Calculated properties

formula & symmetry & system & method & remark & result \\
\hline
RuW$_2$Ta$_3$ & P4/mmm, tetragonal & - & SevenNet-0 (machine-learned potential) & without LO-TO splitting & highest optical phonon frequency at Γ 140 cm-1 \\
VMo$_3$Hf$_2$C$_6$ & P3m1, trigonal & - & r²SCAN+SOC & - & ΔH$_f$ -0.42 eV/atom \\
BaZrN2 & P4/nmm & - & PET-OMAD-S (machine-learned potential) & without LO-TO splitting & highest optical phonon frequency at Γ 686 cm-1 \\
Mo$_2$TiSiC$_2$ & P6$_3$/mmc, hexagonal & - & r2SCAN meta-GGA & doubtful & phonon-induced electrical resistivity parallel to the basal plane at 300 K 95.61 μΩ cm; phonon-limited electrical resistivity ρ$_c$ at 300 K 149.1 μΩ cm; λ 1.834; electron mean free path at 300 K 1.214 nm \\
Y2AsPSe8 & C2 & - & rVV10 & - & K$_0$ 34 GPa \\
Nb$_3$Ta$_2$TiC$_3$ & R3, rhombohedral & - & r2SCAN meta-GGA & - & ΔH$_f$ -0.69 eV/atom \\
Ga$_2$AlNAs$_2$ & Imm2, orthorhombic & +2.25% strain applied along the [100] axis & HSE06 hybrid DFT & - & computed bandgap 0.48 eV \\
MnPdO$_2$ & R-3m, rhombohedral & - & HSE06 hybrid DFT & doubtful: the run may have ended in a false, metastable or unconverged electronic or spin state & ΔH$_f$ -1.21 eV/atom \\